Calculated properties

Crystal & Symmetry & System & Method & Electron affinity [eV] \\
\hline
ScPbIO6 & P312 & (11-20) surface, 5.4 Å film & mBEEF & 4.94 \\
Al$_3$In$_2$Sb$_5$ & Imm2, No. 44 & (010) face, film 11.1 angstroms in thickness & HSE06 hybrid DFT & 3.92 \\
BeNaP & P-6m2, No. 187 & (11-20) face, film 14.6 angstroms in thickness & SCAN & 3.28 \\
LiO2 & Pbca & (001) surface, 3.7 Å film & SCAN & 5.57 \\